DFT results

Ga19Pb2N9P12 (P1), far pair; LDA; calculated gap between filled and empty levels: 0.000 eV
Zr₅Ru (C2/m, monoclinic); GGA-PBEsol; calculated band gap: 0.0 eV
Fe₅Sn₃ (Cmmm, orthorhombic); BEEF-vdW; density of states within about 0.4 eV of the Fermi level: 0.992 states/eV per atom; spin polarisation near the Fermi level: -48.91 %; largest spin moment on one atom: 2.680 μB; vs measured: Fe5Sn3 (B8_2, P63/mmc): ordered moment 2.1 μB (for Fe, 77 K)
Fr₂KCl₃ (P3̄m1, trigonal); TPSS (remark: doubtful: it includes the strain energy of another functional's geometry); formation energy: -1.9 eV per atom
PbSnSSe (R3̄m, rhombohedral), (101̄0) facet, 6.0 Å thick; rSCAN; electron affinity: 4.1 eV
AgAlGeSe4 (I-4), Br substituting for Se, 1 in 20; HSE; substitution energy: 0.5 eV
AlB2-type NbB2 (P6/mmm); SCAN; density of states within about 0.4 eV of the Fermi level: 0.313 states/eV per atom
AlB2-type tantalum diboride, (112̄0) facet, 7.7 Å thick; r²SCAN; surface energy: 2.3 J/m²
Ga₅Al₃AsSb₇ (Pmm2, orthorhombic), neutral Ga antisite on the Al site (site 3 of 3), pure-element reservoirs, 32-atom supercell; r2SCAN+D4; formation energy: 0.2 eV
MnPd5As (P4/mmm), Ge substituting for As, 1 in 4; MACE-MPA-0 (machine-learned potential); substitution energy: -0.2 eV
Cr2Ga (I4/mmm); GGA-PBEsol; volume: 12 Å³ per atom
RbMnVBr₆ (P312, trigonal), (112̄0) facet, 6.7 Å thick; HSE; largest spin moment on one atom: 4.529 μB